When NaBCl<sub>4</sub> (I-4, No. 82) is calculated with DFT (r2SCAN), the energy of formation is -1.42 eV/atom.